the gas-phase reaction BeBr2 → BeBr + Br was studied in a collision-limit estimate on CCSD(T)//PBE0-D3(BJ) (remark: not checked against measurements), where its log₁₀ of the upper-bound high-pressure-limit rate coefficient in s⁻¹ at 200 °C equals -35.1, its log₁₀ of the upper-bound high-pressure-limit rate coefficient in s⁻¹ at 300 °C equals -26.2 and its log₁₀ of the upper-bound high-pressure-limit rate coefficient in s⁻¹ at 400 °C equals -19.9.